Simulation summary

Formula	Space group	Case	Method	Result
Cu2HgGeS2Te2(110) surface	Fmm2, no. 42	film thickness 5.8 Å	DFT-PBEsol	mean distance to the closest neighbouring atom 2.311 Å; z_max − z_min of the slab's atomic positions 6.264 Å; shortest interatomic distance 2.107 Å
Ge2SnF8	C2/m, no. 12	two-dimensional crystal, 1L	r²SCAN+rVV10	mean distance to the closest neighbouring atom 1.928 Å; separation of the outermost nuclei along the surface normal 2.757 Å; a 7.133 Å; b lattice parameter 9.076 Å
Cu8Ge	I4/mmm	(100) surface, 7.6 Å film	DFT-r2SCAN	mean distance to the closest neighbouring atom 2.454 Å; z_max − z_min of the slab's atomic positions 6.126 Å; shortest interatomic distance 2.438 Å
In5Te2Se2S(11-20) surface	R3m, no. 160	film thickness 4.2 Å	DFT-PBEsol	mean distance to the closest neighbouring atom 2.745 Å; z_max − z_min of the slab's atomic positions 2.909 Å; shortest interatomic distance 2.526 Å
FeCoNi3(110) surface	I4mm, no. 107	film thickness 6.9 Å	DFT-r2SCAN	mean distance to the closest neighbouring atom 2.413 Å; z_max − z_min of the slab's atomic positions 5.405 Å; shortest interatomic distance 2.403 Å
CrCo2(010) surface	Cmcm, no. 63	film thickness 6.4 Å	DFT-PBEsol	mean distance to the closest neighbouring atom 2.396 Å; z_max − z_min of the slab's atomic positions 4.886 Å; shortest interatomic distance 2.395 Å
V2GeO6(100) surface	C2/m, no. 12	film thickness 20.6 Å	DFT-r2SCAN	mean distance to the closest neighbouring atom 1.837 Å; z_max − z_min of the slab's atomic positions 20.10 Å; shortest interatomic distance 1.774 Å
CuIn6Sb2	P-62m	(10-10) surface, 13.6 Å film	DFT-r2SCAN	mean distance to the closest neighbouring atom 2.866 Å; z_max − z_min of the slab's atomic positions 11.64 Å; shortest interatomic distance 2.673 Å